First-principles data

Compound  Space group  System  Method  Remark  Result  experiment
K2PdO2  Cmc21  neutral Li interstitial, 30-atom cell, from the pure elements  MACE-MPA-0 (machine-learned potential)  -  formation energy E_f 0.15 eV  -
Ba2MgSbO6  Fm-3m  Mn substituting for Sb, 1 in 4  HSE03  -  spin polarization ratio near the Fermi energy -90.02 %; M_tot per cell 2 μ_B; highest spin magnetic moment among all atomic sites 2.779 μ_B  -
tetragonal titanium monosulfide  No. 109  -  r2SCAN meta-GGA  -  a-axis length 3.229 Å; c-axis lattice parameter 11.36 Å; mass density 4.481 g/cm3; average nearest-neighbor distance 2.475 Å; shortest interatomic distance 2.475 Å  TiS (hexagonal, P63/mmc): density = 4.46 g/cm³ (theoretical density)
ScMoO4F  C2/m  -  DFT-LDA  doubtful: it includes the strain energy of another functional's geometry  formation energy per atom -3.04 eV atom⁻¹  -
Mg4In4Sn  I4/mmm  -  DFT (PBEsol)  without LO-TO splitting  highest optical phonon frequency at Γ 216 1/cm  -
hexagonal W2Hf2C3Si  No. 194  -  DFT (PBEsol)  -  C33 394.9 GPa; C44 180.5 GPa; Hill-averaged Poisson ratio 0.250  -
perovskite TiYO3  No. 62  W_Ti, 1 of 8 replaced  r2SCAN meta-GGA  doubtful: differences from other cells or methods may come from unequal k-meshes, smearings or other settings  highest spin magnetic moment among all atomic sites 1.453 μ_B  -
(001) cubic HgPd surface  No. 198  slab thickness = 7.8 Å  v2-sregTM  -  E_vac − EF 4.54 eV  -
(110) tetragonal Ga2AuRhSr surface  No. 129  slab thickness = 8.7 Å  r2SCAN meta-GGA  -  E_vac − EF 3.73 eV  -
monoclinic AlMg5Ca6  No. 12  Zn_Mg (site 1 of 3), 1 of 10 replaced  DFT-LDA  doubtful: it includes the strain energy of another functional's geometry  ΔE_sub 0.04 eV  -
tetragonal RhMg2  No. 139  neutral V_Rh, 27 atoms per supercell  TPSS  -  density of states within about 0.4 eV of the Fermi energy 0.359 states/eV per atom  -
(100) orthorhombic RhGeTe surface  No. 61  slab thickness = 9.5 Å  PET-OMat-S (machine-learned potential)  -  surface formation energy 0.93 J/m²  -
cubic Bi3Mg4  No. 220  Ag_Mg, Ag doping level: 6.25%  r2SCAN meta-GGA  -  density of states within about 0.4 eV of the Fermi energy 0.247 states/eV per atom  -
Ca4Mg3  R-3  -  SCAN+rVV10  -  density of states within about 0.4 eV of the Fermi energy 0.843 states/eV per atom  -
In2PAs  Pmn21  (010) surface, 17.0 Å film  DFT (PBEsol)  -  conduction band minimum below the vacuum level 4.27 eV  -
Hf3ZrTiSe9Cl  -  sheet, close pair  r2SCAN meta-GGA  doubtful: it includes the strain energy of another functional's geometry  pair association energy (negative favors association) 0.136 eV  -
tetragonal RhMoZrHf  No. 99  neutral V_Hf, 32 atoms per supercell  r2SCAN meta-GGA  -  density of states within about 0.4 eV of the Fermi energy 0.767 states/eV per atom  -
orthorhombic Ag2Pd2Sr7  No. 44  neutral V_Sr (next to 3 Ag and 2 Pd), 33 atoms per supercell, pure elements as reference  r2SCAN+D3(BJ)-ATM  doubtful: a label or description may not fit the structure that was computed  formation energy E_f 1.27 eV  -
monoclinic Ti8C3N2  No. 12  Nb_Ti (next to 3 C and 1 N), 1 of 16 replaced  r2SCAN+rVV10+SOC  -  density of states within about 0.4 eV of the Fermi energy 0.471 states/eV per atom  -
V4HfTiO10  Amm2  N substituting for O (next to 1 Hf and 2 V), 1 in 30  HSE06 hybrid DFT  -  calculated largest spacing between adjacent energy levels near the Fermi level 2.171 eV; calculated E_gap (HOMO-LUMO) 2.171 eV; M_tot per cell 23 μ_B; highest spin magnetic moment among all atomic sites 1.645 μ_B  -
Pd3NiCu2  P4/mmm  -  HSEsol  -  highest spin magnetic moment among all atomic sites 1.257 μ_B  -
CaTl2Br4  C2/m  -  SevenNet-0 (machine-learned potential)  without LO-TO splitting  highest optical phonon frequency at Γ 174 1/cm  -
tetragonal SnPd6Cr  No. 123  -  PBEsol+DMFT  -  largest paramagnetic-state d-shell local moment at long times 4.225 μ_B; largest unscreened (instantaneous) d-shell local moment 4.333 μ_B  -
(001) orthorhombic RuV2 surface  No. 63  slab thickness = 4.2 Å  r2SCAN meta-GGA  -  E_vac − EF 4.54 eV  -
ZrSiO4  I41/amd  V substituting for Zr, 1 in 8  PBEsol+SOC  -  M_tot per cell 0.999 μ_B; highest spin magnetic moment among all atomic sites 0.993 μ_B; largest absolute orbital contribution to an atom's magnetic moment 0.033 μ_B  -
(10-10) hexagonal PtTi6Te2 surface  No. 189  slab thickness = 6.2 Å  PET-MAD-S 1.6 (machine-learned potential)  -  surface formation energy 1.28 J/m²  -
(110) cubic Mg3Ba surface  No. 225  slab thickness = 5.5 Å  r2SCAN+SOC  -  E_vac − EF 2.48 eV  -
hexagonal Ni2BaGe  No. 194  Si_Ge, 1 of 8 replaced  DFT (PBEsol)  -  density of states within about 0.4 eV of the Fermi energy 0.708 states/eV per atom  -
(100) tetragonal PtLaMg surface  No. 129  slab thickness = 6.3 Å  r2SCAN meta-GGA  -  surface formation energy 1.05 J/m²  -
Sr3SiCl2  C2/m  Se substituting for Cl, 1 in 10  r2SCAN meta-GGA  -  a-axis length 7.627 Å; b lattice parameter 13.61 Å; c-axis lattice parameter 4.445 Å; average distance from the dopant site to its 6 nearest neighbors 3.124 Å; relative change in mean atomic volume -0.389 %  -
PdMnTe4  -  (010) slab, ~8 Å thick ({11-20} of the parent hexagonal lattice), outermost Mn replaced by Ni  DFT (PBEsol)  -  magnetic moment per atom 0.23 Bohr magnetons per atom  -
tetragonal InZn2AuLa  No. 119  Pb_In, 1 of 5 replaced  DFT (PBEsol)  -  density of states within about 0.4 eV of the Fermi energy 0.607 states/eV per atom  -